First-principles data

crystal; space group; case; theory; remark; result
PtPdCo3; No. 44; -; MACE-MPA-0 (machine-learned potential); -; lowest optical phonon at the zone centre (negative if imaginary) 94.21 cm⁻¹
Zr4Co3NiSi4; No. 121; (001) biaxial strain, ε = +1%; PBEsol; doubtful: the smearing may have much effect on the result; net magnetic moment 0.21 μB per atom
CaMgYTaO6; No. 216; -; optB86b-vdW; -; mean electron effective mass 0.89 electron masses
Fe2Sn; No. 164; magnetic moments reversed on every other (11-20) plane; PBEsol; -; net magnetic moment 0.00 μB per atom
Ir2TeSeF2; No. 156; P3m1 site ordering, fraction of unlike pairs = 25%; vdW-DF3-opt2; doubtful: it includes the strain energy of another functional's geometry; energy relative to the P3m1 order with 50% unlike pairs 365.8 meV/atom
Hf4Nb4Mo; I4/mmm; -; r2SCAN; -; calculated band gap 0.00 eV
HgCdSeTe; No. 156; +2.4% [1-100] uniaxial strain; Stillinger-Weber (force field); -; volume 31.1 Å³ per atom
LiNiGa6; No. 123; -; PBEsol; -; volume 16.9 Å³ per atom
Cr3IrN; No. 221; -; PBEsol; -; volume 10.7 Å³ per atom
CsLi3Ta4O12; No. 204; -; SevenNet-l3i5 (machine-learned potential); -; "shear modulus (Hill average) 96.80 GPa; Young's modulus (Hill average) 226.3 GPa; elastic constant C11 312.6 GPa; elastic constant C12 14.41 GPa; elastic constant C44 71.98 GPa; Poisson's ratio (Hill average) 0.169"
SnGeSe2; Pmmm; -; PBEsol; -; calculated band gap 0.00 eV
Sn5Pb2Si3; No. 44; -; PBEsol; -; volume 30.8 Å³ per atom